DFT results

PtVF8 [Pmna] was studied in r2SCAN+U+rVV10, where its mean atomic volume equals 11.9 Å^3/atom.

Within r²SCAN, Lu3SnSe2 [Immm] is found to have a formation energy from the elements of -1.47 eV/atom.